First-principles data

Si: the Si(001) surface with 1 B and 4 Cl added, structure d3e789 | PBEsol | net change in energy since the start -0.74 eV